DFT results

* NbMo (Imma, no. 74): DFT-r2SCAN Nb 4d orbital occupancy per atom 4.2, EF-referenced center of mass of the occupied Nb 4d partial DOS -2.14 eV, Mo 4d orbital occupancy per atom 5.2, EF-referenced center of mass of the occupied Mo 4d partial DOS -2.17 eV
* RhAu3Sn6 (P2_1/c, no. 14): DFT-r2SCAN Sn 5p orbital occupancy per atom 2.5, EF-referenced center of mass of the occupied Sn 5p partial DOS -3.37 eV
* Mn2Co2RhIrAl2 (P-4m2, no. 115): DFT-r2SCAN Mn 3d orbital occupancy per atom 5.6, EF-referenced center of mass of the occupied Mn 3d partial DOS -2.29 eV, Co 3d orbital occupancy per atom 7.9, EF-referenced center of mass of the occupied Co 3d partial DOS -1.55 eV, Rh 4d orbital occupancy per atom 8.5, EF-referenced center of mass of the occupied Rh 4d partial DOS -2.88 eV
* PtCuAu14 (Amm2, no. 38): DFT-r2SCAN Pt 5d orbital occupancy per atom 9.2, EF-referenced center of mass of the occupied Pt 5d partial DOS -2.44 eV, Cu 3d orbital occupancy per atom 9.8, EF-referenced center of mass of the occupied Cu 3d partial DOS -2.05 eV, Au 5d orbital occupancy per atom 9.8, EF-referenced center of mass of the occupied Au 5d partial DOS -4.26 eV
* NiRuAl2 (P4/mmm, no. 123): DFT-r2SCAN Ni 3d orbital occupancy per atom 8.9, EF-referenced center of mass of the occupied Ni 3d partial DOS -2.15 eV, Ru 4d orbital occupancy per atom 7.7, EF-referenced center of mass of the occupied Ru 4d partial DOS -2.36 eV, Al 3p orbital occupancy per atom 2.2, EF-referenced center of mass of the occupied Al 3p partial DOS -4.12 eV
* LiTlYBr5 (C2/c, no. 15): r2SCAN+rVV10 Tl 6s orbital occupancy per atom 2.0, VBM-referenced center of mass of the occupied Tl 6s partial DOS -3.18 eV, Tl 6p orbital occupancy per atom 0.7, Y 4d orbital occupancy per atom 1.6, Br 4p orbital occupancy per atom 5.5, VBM-referenced center of mass of the occupied Br 4p partial DOS -1.54 eV
* C6H8K2O8 (P21/c): r2SCAN+rVV10 K 3p orbital occupancy per atom 6.0, VBM-referenced center of mass of the occupied K 3p partial DOS -11.50 eV, H 1s orbital occupancy per atom 0.5, VBM-referenced center of mass of the occupied H 1s partial DOS -5.70 eV, C 2p orbital occupancy per atom 2.3, VBM-referenced center of mass of the occupied C 2p partial DOS -5.54 eV
* C14H13NO7 (P2_1, no. 4): r2SCAN+rVV10 N 2p orbital occupancy per atom 1.9, VBM-referenced center of mass of the occupied N 2p partial DOS -7.58 eV